First-principles data

[LC-ωPBE-D3(BJ)/SMD//B3LYP-D4] attack of HCl in water that splits the In–O bond of the anionic indium silicate model cluster [In(OH)3–OSi(OH)3]⁻, 3 additional explicit water molecules, 1 M preassociated etchant, incoming ligand binds to the metal first (remark: this method missed its lab check; the metal has fewer neighbors than in many solids, so may react far more easily than its film; the metal may hold too few waters; ωB97M-V's barriers on metals are below measured ones; forms with a further bridge, which can be much lower, were left out): Gibbs energy barrier at 25 °C (largest rise from the reactants or any minimum reached first) = 31.5 kJ/mol, log10 of the Eyring rate per bond in s⁻¹ (25 °C, 1 mol/L of preassociated etchant) = 7.3
[r2SCAN-D4/SMD//B3LYP-D4] wet-etch reaction in which aqueous OH⁻ breaks the Si-Si bond of silicon modeled as a Si(SiH3)3-SiH3 cluster, 3 more waters included explicitly, 1 mol dm⁻³ etchant, proceeds directly with no adduct (remark: this method missed its lab check): Gibbs energy barrier at 25 °C (largest rise from the reactants or any minimum reached first) = 69.1 kJ/mol, log10 of the Eyring rate per bond in s⁻¹ (25 °C, 1 mol/L of etchant) = 0.7
[ωB97M-V/C-PCM//B3LYP-D4] Si–O bond rupture in the Si(NH2)2(OH)-OSiH3 cluster model of silicon oxynitride on reaction with H2O in aqueous medium, 3 additional explicit water molecules, pure water, associative pathway, not the lowest one found (remark: this method missed its lab check): Gibbs energy barrier at 25 °C (largest rise from the reactants or any minimum reached first) = 71.6 kJ/mol
[r2SCAN-D4/SMD//B3LYP-D4] the aqueous cleavage of the Si-Si bond of SiH(GeH3)(SiH3)-SiH3 (a cluster model of SiGe) by F⁻, 3 further explicit waters, etchant at 1 mol/L, associative path (remark: this method missed its lab check): Gibbs energy barrier at 25 °C (largest rise from the reactants or any minimum reached first) = 112.2 kJ/mol, log10 of the Eyring rate per bond in s⁻¹ (25 °C, 1 mol/L of etchant) = -6.9
[LC-ωPBE-D3(BJ)/SMD//B3LYP-D4] the aqueous cleavage of the Si-O bond of C6H18O3Si3 (SMILES C[Si]1(C)O[Si](C)(C)[O:2][Si:1](C)(C)O1, between its mapped atoms) by water, 3 further explicit waters, in pure water, an alternative to the lowest path found, associative path (remark: this method missed its lab check): Gibbs energy barrier at 25 °C (largest rise from the reactants or any minimum reached first) = 147.7 kJ/mol
[DLPNO-CCSD(T)/CBS//B3LYP-D4 plus ωB97M-V/SMD solvation] aqueous-phase scission of the indium–phosphorus bond in In(OH)2(H2O)-PH2 (a molecular model for InP) by HF, no further explicit waters, etchant at 1 mol/L, an alternative to the lowest path found, a path on which the metal first binds the new group (remark: this method missed its lab check; the metal has fewer neighbors than in many solids, so may react far more easily than its film; the metal may hold too few waters; ωB97M-V's barriers on metals are below measured ones): Gibbs energy barrier at 25 °C (largest rise from the reactants or any minimum reached first) = 106.8 kJ/mol
[DLPNO-CCSD(T)/CBS//B3LYP-D4 plus ωB97M-V/SMD solvation] breaking of the Si-N bond by F⁻(aq) in silicon nitride modeled as the cluster Si(OH)3-NHSiH3, 1 further explicit water, etchant at 1 mol/L, associative path (remark: this method missed its lab check; with so few waters the separated reactants lie too high, so the etchant seems too reactive; ωB97M-V's Si-N barriers are far below those from measured etch rates): Gibbs energy barrier at 25 °C (largest rise from the reactants or any minimum reached first) = 49.4 kJ/mol, log10 of the Eyring rate per bond in s⁻¹ (25 °C, 1 mol/L of etchant) = 4.1
[ωB97M-V/SMD//B3LYP-D4] the aqueous cleavage of the Ge-Si bond of GeH(GeH3)(SiH3)-SiH3 (a cluster model of SiGe) by OH⁻, 3 further explicit waters, etchant at 1 mol/L, direct path with no adduct (remark: this method missed its lab check; ωB97M-V's barriers for Ge and SiGe are far above those from measured etch rates): Gibbs energy barrier at 25 °C (largest rise from the reactants or any minimum reached first) = 126.7 kJ/mol, log10 of the Eyring rate per bond in s⁻¹ (25 °C, 1 mol/L of etchant) = -9.4, log10 of the second-order Eyring rate constant per bond in L mol⁻¹ s⁻¹ (25 °C, dilute limit) = -9.4
[DLPNO-CCSD(T)/CBS//B3LYP-D4 plus ωB97M-V/SMD solvation] aqueous cleavage of the Si-H bond of Si(SiH3)3-H (a cluster model of silicon) by HO2⁻ (keeping its O-O bond), 3 additional explicit water molecules, 1 M etchant, associative mechanism (remark: this method missed its lab check): Gibbs energy barrier at 25 °C (largest rise from the reactants or any minimum reached first) = 89.2 kJ/mol, log10 of the Eyring rate per bond in s⁻¹ (25 °C, 1 mol/L of etchant) = -2.8
[ωB97M-V/C-PCM//B3LYP-D4] aqueous cleavage of the Si-H bond of Si(OSiH3)(SiH3)(OH)-H (a cluster model of silicon with oxygen) by F⁻, 3 additional explicit water molecules, 1 M etchant, associative mechanism (remark: this method missed its lab check): Gibbs energy barrier at 25 °C (largest rise from the reactants or any minimum reached first) = 59.2 kJ/mol, log10 of the Eyring rate per bond in s⁻¹ (25 °C, 1 mol/L of etchant) = 2.4
[r2SCAN-D4/SMD//B3LYP-D4] aqueous cleavage of the Si-C bond of Si(OH)3-CH2OH (a cluster model of a low-k film, as made or after a plasma) by water, 3 additional explicit water molecules, pure water, associative pathway, not the lowest one found (remark: this method missed its lab check): Gibbs energy barrier at 25 °C (largest rise from the reactants or any minimum reached first) = 160.4 kJ/mol
[LC-ωPBE-D3(BJ)/SMD//B3LYP-D4] the aqueous cleavage of the B-N bond of B(OH)2-NHB(NH2)2 (a cluster model of boron nitride) by HF, 3 further explicit waters, etchant at 1 mol/L, associative path (remark: this method missed its lab check): Gibbs energy barrier at 25 °C (largest rise from the reactants or any minimum reached first) = 60.7 kJ/mol, log10 of the Eyring rate per bond in s⁻¹ (25 °C, 1 mol/L of etchant) = 2.2
[PBE0-D3(BJ)/SMD//B3LYP-D4] the aqueous cleavage of the Si-F bond of Si(OSiH3)3-F (a cluster model of fluorinated SiO2) by acid hydrolysis with H3O⁺, 3 further explicit waters, etchant at 1 mol/L, associative path (remark: this method missed its lab check; probably too high, as the hydronium must stay beside the bond): Gibbs energy barrier at 25 °C (largest rise from the reactants or any minimum reached first) = 109.4 kJ/mol, log10 of the Eyring rate per bond in s⁻¹ (25 °C, 1 mol/L of etchant) = -6.4
[LC-ωPBE-D3(BJ)/SMD//B3LYP-D4] the aqueous cleavage of the Ge-O bond of GeF3-OSiH3 (a cluster model of SiGe's oxide) by water, 3 further explicit waters, in pure water, an alternative to the lowest path found, associative path (remark: this method missed its lab check; rough, as a constrained structure stands in for a saddle): Gibbs energy barrier at 25 °C (largest rise from the reactants or any minimum reached first) = 48.4 kJ/mol
[ωB97M-V/C-PCM//B3LYP-D4] reaction of HF2⁻ with the SiGe oxide model cluster Ge(OH)2F-OSiH3 in water that breaks the Ge–O bond, 3 additional explicit waters, etchant concentration 1 mol/L, associative mechanism, alternative to the lowest-energy path located (remark: this method missed its lab check): Gibbs energy barrier at 25 °C (largest rise from the reactants or any minimum reached first) = 37.1 kJ/mol
[PBE0-D3(BJ)/SMD//B3LYP-D4] the aqueous cleavage of the Si-N bond of Si(NHSiH3)2(OH)-NHSiH3 (a cluster model of silicon nitride) by water (helped by NH4⁺), 3 further explicit waters, etchant at 1 mol/L, an alternative to the lowest path found, associative path (remark: this method missed its lab check; ωB97M-V's Si-N barriers are far below those from measured etch rates): Gibbs energy barrier at 25 °C (largest rise from the reactants or any minimum reached first) = 97.1 kJ/mol
[r2SCAN-D4/SMD//B3LYP-D4] H2O2-mediated Ga–O bond scission in the Ga2O3 model cluster GaF2(H2O)-OGa(OH)2(H2O) in water without cleavage of the etchant's O–O bond, pathway other than the lowest located, new ligand first coordinates at the metal center, 3 additional waters treated explicitly, 1 molar etchant (remark: this method missed its lab check; the metal has fewer neighbors than in many solids, so may react far more easily than its film; the metal may hold too few waters; ωB97M-V's barriers on metals are below measured ones; forms with a further bridge, which can be much lower, were left out): Gibbs energy barrier at 25 °C (largest rise from the reactants or any minimum reached first) = 41.2 kJ/mol
[r2SCAN-D4/SMD//B3LYP-D4] attack of HF(aq) that breaks the Si–N bond of Si(NH2)(OH)2-NH2 (a cluster representing silicon nitride), 3 additional explicit waters, etchant concentration 1 mol/L, associative mechanism, alternative to the lowest-energy path located (remark: this method missed its lab check; ωB97M-V's Si-N barriers are far below those from measured etch rates): Gibbs energy barrier at 25 °C (largest rise from the reactants or any minimum reached first) = 33.3 kJ/mol
[ωB97M-V/SMD//B3LYP-D4] aqueous-phase oxidation by H2O2 of the Si-H bond in silicon modeled as a SiH(SiH3)2-H cluster, with 3 extra explicit solvent waters and 1 molar etchant, an alternative (concerted oxidation) to the lowest-lying pathway found (remark: this method missed its lab check; a closed shell was kept, though an open one is lower; probably too high, as this functional overestimates saddles with a long O-O bond): Gibbs energy barrier at 25 °C (largest rise from the reactants or any minimum reached first) = 183.4 kJ/mol
[r2SCAN-D4/SMD//B3LYP-D4] rupture of the silicon–silicon bond in a SiH(SiH3)2-SiH3 cluster representing silicon by HF together with H3O⁺ in aqueous medium, extra explicit H2O: 3, etchant: 1 mol/L, preassociated, mechanism: associative (remark: this method missed its lab check): Gibbs energy barrier at 25 °C (largest rise from the reactants or any minimum reached first) = 152.4 kJ/mol, log10 of the Eyring rate per bond in s⁻¹ (25 °C, 1 mol/L of preassociated etchant) = -13.9
[r2SCAN-D4/SMD//B3LYP-D4] the aqueous cleavage of the Si-N bond of SiF3-N(SiH3)2 (a cluster model of silicon nitride) by water (helped by NH4⁺), 3 further explicit waters, etchant at 1 mol/L, associative path (remark: this method missed its lab check; ωB97M-V's Si-N barriers are far below those from measured etch rates): Gibbs energy barrier at 25 °C (largest rise from the reactants or any minimum reached first) = 38.5 kJ/mol, log10 of the Eyring rate per bond in s⁻¹ (25 °C, 1 mol/L of etchant) = 6.1
[ωB97M-V/C-PCM//B3LYP-D4] aqueous-phase oxidation by H2O2 of the Si-H bond in silicon modeled as a Si(SiH3)3-H cluster, with 3 extra explicit solvent waters and 1 molar etchant, an alternative (concerted oxidation) to the lowest-lying pathway found (remark: this method missed its lab check; a closed shell was kept, though an open one is lower; probably too high, as this functional overestimates saddles with a long O-O bond): Gibbs energy barrier at 25 °C (largest rise from the reactants or any minimum reached first) = 181.3 kJ/mol
[LC-ωPBE-D3(BJ)/SMD//B3LYP-D4] acid hydrolysis of the Si–N bond in the silicon nitride cluster model Si(OH)3-NHSiH3 by H3O⁺ in aqueous solution, 3 additional explicit water molecules, 1 M etchant, associative mechanism (remark: this method missed its lab check; ωB97M-V's Si-N barriers are far below those from measured etch rates): Gibbs energy barrier at 25 °C (largest rise from the reactants or any minimum reached first) = 47.5 kJ/mol, log10 of the Eyring rate per bond in s⁻¹ (25 °C, 1 mol/L of etchant) = 4.5
[DLPNO-CCSD(T)/CBS//B3LYP-D4 plus ωB97M-V/SMD solvation] the aqueous cleavage of the Si-N bond of Si(NH2)2(OH)-NH2 (a cluster model of silicon nitride) by HF with H3O⁺, 3 further explicit waters, etchant at 1 mol/L, its parts already together, associative path (remark: this method missed its lab check; another path, with a much lower barrier, may be taken instead; ωB97M-V's Si-N barriers are far below those from measured etch rates): Gibbs energy barrier at 25 °C (largest rise from the reactants or any minimum reached first) = 50.4 kJ/mol, log10 of the Eyring rate per bond in s⁻¹ (25 °C, 1 mol/L of preassociated etchant) = 4.0